Calculated properties

Q: What does HISS give for a near-interfacial silicon vacancy in a SiO2/Si0.75Ge0.25 heterostructure ((001) orientation, Si0.75Ge0.25 strained in plane to match silicon) (3.5 Å into the Si0.75Ge0.25 from interface 1, at a site bonded to 1 Ge + 3 Si) (remark: one site in one model; one charge is only metastable; the defect moves or rebonds away from this site; a nearby site is lower; a lower state of another sort isn't counted; includes a wider rearrangement of the stack; the same calculation in HSE06 missed its lab check)?
A: The +2/0 trap level above the Si0.75Ge0.25 valence band edge is -0.07 eV.